Compound & Space group & Case & Functional & Remark & Result & experiment \\
\hline
ZrTi$_{2}$SnO$_{8}$ & Imm2, No. 44 & - & SevenNet-0 (machine-learned potential) & - & lowest ω$_{opt}$(Γ) (< 0 if imaginary) -94.63 1/cm & - \\
PtNi$_{4}$Si$_{5}$ & P4/mmm, No. 123 & - & MACE-MPA-0 (machine-learned potential) & - & average volume per atom 11.8 Å³/atom & - \\
Hf$_{3}$CoNiSi$_{3}$ & Amm2, No. 38 & biaxially strained by -0.8% in the (001) plane & DFT-PBE & - & cell length a 12.74 angstrom; unit-cell edge length b 3.799 angstrom; unit-cell edge length c 10.00 angstrom; calculated density 10.12 g/cm3; nearest-neighbor distance averaged over all atoms 2.445 angstrom; shortest Hf–neighbor distance in the first coordination shell 2.656 angstrom & - \\
SiC & Pmma, No. 51 & - & DFT (LDA) & - & calculated density 3.191 g/cm3; nearest-neighbor distance averaged over all atoms 1.747 angstrom; cell length a 2.596 angstrom; unit-cell edge length b 3.385 angstrom; unit-cell edge length c 4.749 angstrom; mean C-site bond distance (CN = 4) 1.747 angstrom & SiC (α, P63mc): density 3.2 g/cm³ (ceramic, sintered) \\
ordered Mg$_{0.25}$Zn$_{0.75}$Se$_{0.5}$Te$_{0.5}$ & P3m1, No. 156 & - & PET-OMat-S (machine-learned potential) & - & lowest ω$_{opt}$(Γ) (< 0 if imaginary) 18.78 1/cm & - \\
Ni11Ge2Te4 & P4mm & -1% biaxial strain in the (001) plane & rVV10 & - & average volume per atom 15.8 Å³/atom & - \\
Cu$_{2}$PbO$_{2}$ & C2/c, No. 15 & sheared by +3.38% between the [001] and [010] axes & PW91 & doubtful & hole effective mass (harmonic mean over directions) 1.596 m0 & - \\
ordered W$_{0.5}$Mo$_{0.5}$SeTe & P-6m2, No. 187 & +2.25% axial strain in the [1-100] direction & rVV10 & - & lowest ω$_{opt}$(Γ) (< 0 if imaginary) 20.98 1/cm & - \\
sinoite (Si$_{2}$N$_{2}$O) & - & - & hybrid DFT (HSE06) & - & theoretical E$_{g}$^dir 6.393 eV & - \\
ordered In$_{0.5}$Ga$_{0.5}$S$_{0.375}$Se$_{0.625}$ & P3m1, No. 156 & sheared by +2.25% between the [1-100] and [0001] axes & PBE+D3(BJ) & doubtful & hole effective mass (harmonic mean over directions) 0.250 m0 & - \\
Li$_{2}$CrSe$_{2}$ & P-4m2, No. 115 & - & r2SCAN+rVV10 & - & D(E) averaged from about 0.2 eV below to about 0.2 eV above E$_{F}$ 0.386 states/eV per atom; spin polarization near the Fermi level 100 %; maximum atom-resolved spin moment 3.769 Bohr magnetons & - \\
Al$_{2}$GaInZn$_{2}$O$_{8}$ & Pm, No. 6 & on the lattice of Cd2InGaAl2O8 & DFT-PBE & - & nearest-neighbor distance averaged over all atoms 2.012 angstrom; mean Zn-site bond distance (CN = 4) 2.058 angstrom & - \\